First-principles data

Task: estimate the LAK on r2SCAN geometries result for an O atom (bonded to 3 In and 1 Zn at 1.88 to 2.49 Å) in amorphous InGaZnO4 (cooled at 270 K/ps) (defect-free, quenched sample 4) (remark: such values missed their lab check; a learned potential made the glass).
Answer: ¹⁷O quadrupole coupling C_Q (eQV_zz/h) -2.06 MHz

Task: estimate the r2SCAN with semicore states result for an O atom (bonded to 2 In and 1 Zn at 1.94 to 2.14 Å) in amorphous In-Ga-Zn oxide (In:Ga:Zn = 2:1:1) (defect-free, quenched sample 4) (remark: such values missed their lab check; a learned potential made the glass).
Answer: ¹⁷O quadrupole coupling C_Q (eQV_zz/h) 5.32 MHz

Task: estimate the HSE06 on r2SCAN geometries result for an O atom (bonded to 4 In; 2.93 Å from the defect) at interstitial H (charge -1; as H on metal; nearest metals In at 1.8 Å, In at 2.1 Å, In at 2.8 Å, In at 2.8 Å and In at 2.8 Å) in amorphous oxide with a metal composition of In:Ga:Zn = 10:1:1 (remark: such values missed their lab check; a learned potential made the glass; usually not the lowest form at this charge).
Answer: ¹⁷O quadrupole coupling C_Q (eQV_zz/h) -1.45 MHz

Task: estimate the HSE06 on r2SCAN geometries result for an O atom (bonded to 2 In and 2 Zn; 3.92 Å from the defect) at interstitial H (charge +1; as a hydroxyl; nearest metals Zn at 2.4 Å, In at 2.6 Å, Ga at 2.7 Å, In at 3.1 Å and In at 3.1 Å) in amorphous oxide with a metal composition of In:Ga:Zn = 3:1:1 (remark: such values missed their lab check; a learned potential made the glass).
Answer: ¹⁷O quadrupole coupling C_Q (eQV_zz/h) 2.27 MHz

Task: estimate the LAK on r2SCAN geometries result for an O atom (neighbours Zn at 1.91 Å (which has 4 O), Zn at 1.93 Å (3 O), In at 2.19 Å (5 O), In at 2.41 Å (6 O); 3.43 Å from the defect) at an O vacancy (charge +2; the missing O was bonded to 2 In and 1 Zn; nearest metals In at 2.0 Å, In at 2.1 Å, Zn at 2.8 Å, Zn at 3.3 Å and Zn at 3.5 Å) in non-crystalline In-Zn oxide of metal composition In:Zn = 1:1 (remark: such values missed their lab check; a learned potential made the glass).
Answer: ¹⁷O quadrupole coupling C_Q (eQV_zz/h) 2.62 MHz and quadrupolar asymmetry parameter η$_Q$ 0.34